GdH3O3 (P63/m), (0001) surface, 7.2 Å film by PBE -> magnetic moment per atom 1.00 Bohr magnetons per atom
hexagonal Cr₂N, C_{N} defect (site 1 of 2), 1 in every 9 substituted by LDA (remark: doubtful: it includes the strain energy of another functional's geometry) -> substitutional energy 2.06 eV
Sc3Al2InN6 (Cm) by vdW-DF-cx -> effective mass of electrons 0.45 m_0
Zr₂TiN₃ (P3̄m1, no. 164) by PBEsol -> length of lattice vector a 3.150 Å, c 7.675 Å